Np2H2TeS in P-3m1 | HSE06 | theoretical minimum direct band gap 1.41 eV
monoclinic KDy(CO₃)₂ in C2/c | HSE06 (remark: 4f levels left out) | theoretical minimum direct band gap 6.24 eV
orthorhombic Ba₃HfF₁₀ in Cmcm | HSE06 | theoretical minimum direct band gap 8.95 eV | theoretical electronic band gap Eg with SOC included 8.94 eV | theoretical min. direct gap (incl. SOC) 8.94 eV
rhombohedral SnTa(PO₄)₃ in R3c | HSE06 | theoretical minimum direct band gap 5.61 eV | theoretical electronic band gap Eg with SOC included 5.50 eV | theoretical min. direct gap (incl. SOC) 5.50 eV
triclinic ordered Sb₂Se₂.₂₅S₀.₇₅ in P1̄ | HSE06 | theoretical minimum direct band gap 1.58 eV | theoretical electronic band gap Eg with SOC included 1.42 eV | theoretical min. direct gap (incl. SOC) 1.49 eV
orthorhombic LiHgSBr in Pmma | HSE06 | theoretical minimum direct band gap 3.78 eV | theoretical electronic band gap Eg with SOC included 3.71 eV | theoretical min. direct gap (incl. SOC) 3.71 eV
triclinic C₂₀H₁₂Cl₂N₂Pd in P1̄ | HSE06 | theoretical minimum direct band gap 2.83 eV | theoretical electronic band gap Eg with SOC included 2.70 eV
monoclinic gallium telluride | HSE06 | theoretical minimum direct band gap 1.70 eV | theoretical electronic band gap Eg with SOC included 1.62 eV | theoretical min. direct gap (incl. SOC) 1.64 eV; vs observed: band gap = 1.8 eV (layered, 0 K), band gap = 1.69 eV (298 K)
FrTl4Cl5 in Immm | HSE06 | theoretical minimum direct band gap 3.63 eV | theoretical electronic band gap Eg with SOC included 3.34 eV | theoretical min. direct gap (incl. SOC) 3.40 eV
monoclinic Rb₂Sn₂(NH₃) in P2₁/c | HSE06 | theoretical minimum direct band gap 1.73 eV | theoretical electronic band gap Eg with SOC included 1.67 eV | theoretical min. direct gap (incl. SOC) 1.69 eV
MgMn5Cr(PO4)6 in P1 | HSE06 | theoretical minimum direct band gap 3.07 eV
CsAuTe3 in C2/c | HSE06 | theoretical minimum direct band gap 1.41 eV | theoretical electronic band gap Eg with SOC included 1.13 eV | theoretical min. direct gap (incl. SOC) 1.33 eV